Calculated properties

Calculations on a neutral N vacancy defect in a sheet of CuC$_3$NH$_4$I (40-atom supercell) with PBEsol (remark: doubtful: the moment doesn't fit the electron count, so bands are partly filled on this k-mesh) yield a net μ$_{spin}$ per cell of 0.776 μB and a maximum spin magnetic moment on a single atom of 0.088 μB.